Simulation summary

When the point defect V_O in PtIn6Ge2O9 (Fm-3m, cubic) (4b (0.5, 0.5, 0.5)) is calculated with DFT-HSE06 (remark: further charges may be stable), the double donor level (2+/+) above E_v is 1.66 eV, the double donor level (2+/+) below E_c is 0.88 eV, the donor level (+/0) above E_v is 1.99 eV and the donor level (+/0) below E_c is 0.55 eV.
When Pd migration by the vacancy mechanism in Ru (P63/mmc) (hcp, on Ru's site, paired with a vacancy of Ru) is calculated with DFT-r2SCAN, the migration barrier for 3D diffusion is 2.43 eV, the diffusion activation energy is 5.03 eV, the vacancy formation energy is 2.89 eV and the binding energy between a solute atom and a vacancy (positive if favourable) is 0.29 eV.
We ran r²SCAN+rVV10 on a randomly mixed alloy of Pd0.033B0.967N (P63/mmc, hexagonal) (remark: The cell didn't keep the structure that is given, since its atoms moved up to 1.3 Å from their sites, the atoms of one kind of site moved 0.32 Å together and it was strained by 11%, so its values are those of a distorted form) and found that its ΔE_mix is 53.6 meV/atom, its enthalpic interaction parameter is 3.325 eV per shared site, its net spin magnetic moment per atom is 0.02 Bohr magnetons per atom, its ρ_calc is 2.55 g cm⁻³ and its excess volume over the linear Vegard interpolation between end members is 3.2 %.
We ran DFT-r2SCAN on the (100) facet of Cr3Si-type Nb3Al (Nb2Al-terminated, with Nb beneath) and found that its workfunction is 4.2 eV.
When Tb vacancy in Tb2Ti2O5S2 (I4/mmm) (in the growth that favours it most) is calculated with r²SCAN with HSE06 band edges (remark: further charges may be stable), the charge-state +1 formation energy (E_F at the VB maximum) is 1.99 eV, the charge-state -1 formation energy (E_F at the VB maximum) is 3.96 eV and the charge-state -3 formation energy (E_F at the VB maximum) is 5.38 eV.
When the (011) facet of Y2SiO4S (Pbcm, orthorhombic) (O-terminated, with S beneath) is calculated with DFT-r2SCAN, the surface energy σ is 1.1 J/m^2.
We ran DFT-r2SCAN on the point defect v_P^0 in NbVP (Pnma, orthorhombic) (P-rich) and found that its formation energy without structural relaxation is 4.00 eV and its ΔM_tot is 0.0 μ_B.
We ran r²SCAN with HSE06 band edges on the point defect Mg_i in BaMgF4 (Cmc21, orthorhombic) (defect formation energy minimized over growth conditions) (remark: further charges may be stable) and found that its midgap formation energy is -3.43 eV.
When the point defect Si_Ga in AgMg2GaS4 (I-42m, tetragonal) (defect formation energy minimized over growth conditions) is calculated with r²SCAN with HSE06 band edges, the midgap formation energy is 0.65 eV.
When the (10-11) facet of Hf5Ge3 (P63/mcm, hexagonal) (Ge-terminated, with Hf beneath) is calculated with DFT-r2SCAN, the workfunction is 3.7 eV.
We ran r²SCAN+rVV10 on a random alloy of AgInTe1.25S0.75 (I-42d) and found that its mean atomic volume is 30 A^3/atom.
When the point defect Li_Be in BeAl2SiN4 (I-42m, tetragonal) is calculated with r²SCAN with HSE06 band edges (remark: further charges may be stable), the acceptor level (0/−) above E_v is 1.33 eV and the acceptor level (0/−) below E_c is 3.36 eV.